We ran LDA on the (110) surface of ScNi2Sb (Fm-3m) (4.4 Å film) (remark: doubtful) and found that its DOS within ~0.2 eV of E$_F$ is 0.715 states/eV per atom.